DFT results

| Formula | Symmetry | System | Theory | Calculated band gap [eV] | expt. |
|---|---|---|---|---|---|
| LiScSTe | P3m1 | lattice fixed to that of LiLuSTe | mBEEF | 1.67 | - |
| Ca2HfSnO6 | C2/m | - | r2SCAN+rVV10 | 4.88 | - |
| rutile SnO2 | - | +2.4% (110) biaxial strain | DFT (PBEsol) | 0.46 | unstrained SnO2 (rutile, P42/mnm): band gap 3.54 eV (298 K, direct) |
| Cu3O | P6322 | - | DFT (LDA) | 0.00 | - |
| PbGeTe4 | I422 | +1% biaxial strain in the (001) plane, other dimensions held | DFT (PBEsol) | 0.00 | - |
| Pd2AgAs | Fm-3m | - | DFT (PBEsol) | 0.00 | - |
| ScAlN2 | P-3m1 | - | hybrid DFT (HSE06) | 1.31 | - |
| Na2CdSnSe4 | I-4 | - | DD-r2SCANH | 2.98 | - |